Calculated properties

WC run on intermetallic Sc₄RuInGa₂ [R3̄m, No. 166], hafnium replacing scandium (14-fold site), 1 in 16 finished: electronic DOS in a window of about ±0.4 eV centered on the Fermi energy = 0.500 states/eV per atom
HSE06 run on intermetallic LaFeIn₅ [P4/mmm, No. 123], neutral antisite lanthanum on the indium sublattice (12-fold site), 28-atom cell (remark: not the ground state) finished: electronic DOS in a window of about ±0.4 eV centered on the Fermi energy = 0.368 states/eV per atom, spin polarization near the Fermi level = -5.30 %, total magnetic moment per cell = 10.31 Bohr magnetons, highest spin magnetic moment among all atomic sites = 2.892 Bohr magnetons
PBEsol run on intermetallic Sc₄Ru₂NiGa [R3̄m, No. 166] finished: electronic DOS in a window of about ±0.4 eV centered on the Fermi energy = 0.548 states/eV per atom
r2SCAN+D3(BJ) run on Y₄SnC₂Bi [P6̄m2, No. 187], neutral yttrium monovacancy (site 1 of 2), 32-atom cell finished: electronic DOS in a window of about ±0.4 eV centered on the Fermi energy = 0.410 states/eV per atom
r²SCAN run on titanium tin tantalum selenide TiSnTaSe₆ [P3m1, No. 156], aluminum replacing tin, 1 in 4 finished: electronic DOS in a window of about ±0.4 eV centered on the Fermi energy = 0.361 states/eV per atom
HISS+SOC run on intermetallic SrGa₂Al₆ [P4/mmm, No. 123], nickel replacing aluminum (site 2 of 3), 1 in 24 (remark: doubtful) finished: electronic DOS in a window of about ±0.4 eV centered on the Fermi energy = 0.313 states/eV per atom
LDA run on Zr₅Sb₃Se [P6₃/mcm, No. 193], bismuth replacing antimony, 1 in 12 finished: electronic DOS in a window of about ±0.4 eV centered on the Fermi energy = 0.606 states/eV per atom
LDA run on MgZr4InC2 [P-6m2], Si substituting for In, 1 in 4 finished: electronic DOS in a window of about ±0.4 eV centered on the Fermi energy = 0.545 states/eV per atom